{"formula": "NbPd2", "sg": "Immm", "case": "+3% uniaxial strain along [100]", "xc": "r2SCAN meta-GGA", "density of states within about 0.2 eV of the Fermi energy [states/eV per atom]": 0.590, "average electron speed at the Fermi level [10⁵ m/s]": 5.185, "E_strain [meV atom⁻¹]": 6.007, "applied uniaxial stress (σ > 0 for tension) [GPa]": 3.712}
{"formula": "RuP", "sg": "Immm", "xc": "HSE06 hybrid DFT", "density of states within about 0.2 eV of the Fermi energy [states/eV per atom]": 0.261, "average electron speed at the Fermi level [10⁵ m/s]": 7.022, "G_Hill [GPa]": 37.89, "Young's modulus (Voigt–Reuss–Hill average) [GPa]": 108.0, "Poisson's ratio (Hill)": 0.425, "speed of sound (longitudinal, polycrystalline) [km s⁻¹]": 5.958}
{"formula": "La2PdNiBi2", "sg": "P-6m2", "case": "on the lattice of La2PdNiSb2", "xc": "DFT (PBEsol)", "density of states within about 0.2 eV of the Fermi energy [states/eV per atom]": 0.596}
{"formula": "AlPt4Nb2Ti", "sg": "R-3m", "xc": "DFT (PBEsol)", "density of states within about 0.2 eV of the Fermi energy [states/eV per atom]": 0.767}
{"formula": "ZrCuP2", "sg": "P4/nmm", "case": "under 3 GPa pressure", "xc": "HSE06 hybrid DFT", "density of states within about 0.2 eV of the Fermi energy [states/eV per atom]": 0.258}
{"formula": "Ni3PdFe2Re4", "sg": "P4mm", "xc": "DFT-LDA", "density of states within about 0.2 eV of the Fermi energy [states/eV per atom]": 1.109, "spin polarisation near the Fermi level [%]": 10.05, "maximum site-projected spin moment [Bohr magnetons]": 1.782}
{"formula": "PbInPt", "sg": "P4/nmm", "xc": "r2SCAN meta-GGA", "density of states within about 0.2 eV of the Fermi energy [states/eV per atom]": 0.346}
{"formula": "Al2Y3Mg", "sg": "P4/mmm", "xc": "DFT (PBEsol)", "density of states within about 0.2 eV of the Fermi energy [states/eV per atom]": 0.598, "G_Hill [GPa]": 34.80, "Young's modulus (Voigt–Reuss–Hill average) [GPa]": 87.25, "c11 [GPa]": 81.99, "c12 [GPa]": 44.87, "c13 [GPa]": 50.91}
{"formula": "orthorhombic SnTi3", "xc": "r²SCAN+SOC", "density of states within about 0.2 eV of the Fermi energy [states/eV per atom]": 0.889}
{"formula": "Cd3SnSe3Te", "sg": "Amm2", "xc": "DFT (PBEsol)", "density of states within about 0.2 eV of the Fermi energy [states/eV per atom]": 0.172, "G_Hill [GPa]": 27.72, "Young's modulus (Voigt–Reuss–Hill average) [GPa]": 72.56, "Poisson's ratio (Hill)": 0.309, "speed of sound (longitudinal, polycrystalline) [km s⁻¹]": 3.791, "transverse sound velocity vt of the polycrystalline aggregate [km s⁻¹]": 1.993}
{"formula": "BiGaNb6", "sg": "Pm-3", "xc": "DFT-LDA", "remark": "doubtful: the average over energy may be far from the value at the Fermi level itself, and can even change the other way", "density of states within about 0.2 eV of the Fermi energy [states/eV per atom]": 1.424}
{"formula": "InCr6P", "sg": "Pm-3", "xc": "MS1", "density of states within about 0.2 eV of the Fermi energy [states/eV per atom]": 0.697}
{"formula": "Ag2AuTe2", "sg": "C2/m", "case": "(010) plane strained biaxially by -2.4%", "xc": "mBEEF", "density of states within about 0.2 eV of the Fermi energy [states/eV per atom]": 0.265}
{"formula": "Al3As2Sb", "sg": "P-3m1", "xc": "LDA (VWN)", "density of states within about 0.2 eV of the Fermi energy [states/eV per atom]": 0.332}
{"formula": "Cd5Pd4", "sg": "C2/m", "xc": "r2SCAN meta-GGA", "density of states within about 0.2 eV of the Fermi energy [states/eV per atom]": 0.304}
{"formula": "Pd3Mo", "sg": "P6_3/mmc", "xc": "vdW-DF3-opt1", "density of states within about 0.2 eV of the Fermi energy [states/eV per atom]": 0.917}
{"formula": "Ga2Pt2ScAg", "sg": "P-3m1", "xc": "r2SCAN meta-GGA", "density of states within about 0.2 eV of the Fermi energy [states/eV per atom]": 0.349}
{"formula": "TaMn2P2", "sg": "I4/mmm", "xc": "optB88-vdW", "density of states within about 0.2 eV of the Fermi energy [states/eV per atom]": 0.925}
{"formula": "Sn4Ir5Hf", "sg": "P4/mmm", "xc": "vdW-DF-C09", "remark": "doubtful", "density of states within about 0.2 eV of the Fermi energy [states/eV per atom]": 0.631}
{"formula": "CoNi4Cu2", "sg": "C2/m", "xc": "HSE12s", "density of states within about 0.2 eV of the Fermi energy [states/eV per atom]": 0.247, "spin polarisation near the Fermi level [%]": -12.58, "maximum site-projected spin moment [Bohr magnetons]": 2.047}
{"formula": "NiTa5", "sg": "P4/mmm", "xc": "LAK", "density of states within about 0.2 eV of the Fermi energy [states/eV per atom]": 1.075}
{"formula": "CuPdPtMo", "sg": "F-43m", "case": "with the lattice vectors of CoPtPdCu", "xc": "DFT (PBEsol)", "density of states within about 0.2 eV of the Fermi energy [states/eV per atom]": 1.003, "average electron speed at the Fermi level [10⁵ m/s]": 2.518}
{"formula": "MoRu5Si4", "sg": "P4/mmm", "xc": "r²SCAN+SOC", "remark": "doubtful", "density of states within about 0.2 eV of the Fermi energy [states/eV per atom]": 0.231}
{"formula": "Ti4VN4", "sg": "I4/m", "xc": "rVV10", "density of states within about 0.2 eV of the Fermi energy [states/eV per atom]": 0.475}
{"formula": "Ni6BBi2", "sg": "Fm-3m", "xc": "TM", "density of states within about 0.2 eV of the Fermi energy [states/eV per atom]": 0.822}
{"formula": "IrScSi3", "sg": "I4mm", "xc": "vdW-DF3-opt1", "density of states within about 0.2 eV of the Fermi energy [states/eV per atom]": 0.328}
{"formula": "CuCoAs", "sg": "P4/nmm", "xc": "DFT-LDA", "density of states within about 0.2 eV of the Fermi energy [states/eV per atom]": 0.830, "spin polarisation near the Fermi level [%]": 8.78, "maximum site-projected spin moment [Bohr magnetons]": 0.195}
{"formula": "Ru5Ag4", "sg": "I4/mmm", "xc": "BLYP", "density of states within about 0.2 eV of the Fermi energy [states/eV per atom]": 0.880}
{"formula": "Ta2B", "sg": "I4/mcm", "case": "+1.5% uniaxial strain along [100]", "xc": "r²SCAN-L", "density of states within about 0.2 eV of the Fermi energy [states/eV per atom]": 0.462}
{"formula": "germanium", "sg": "R-3m", "xc": "HSE06 hybrid DFT", "density of states within about 0.2 eV of the Fermi energy [states/eV per atom]": 0.412, "average electron speed at the Fermi level [10⁵ m/s]": 15.51}
{"formula": "L10 VIr", "sg": "P4/mmm", "xc": "PBEsol+SOC", "density of states within about 0.2 eV of the Fermi energy [states/eV per atom]": 1.104}
{"formula": "LaLi3Al2", "sg": "P6/mmm", "case": "+1% uniaxial strain along [11-20]", "xc": "DFT (PBEsol)", "remark": "doubtful: the cells may differ in a second way, such as a distortion that only some of them made, so their differences needn't come from the stated change", "density of states within about 0.2 eV of the Fermi energy [states/eV per atom]": 0.715}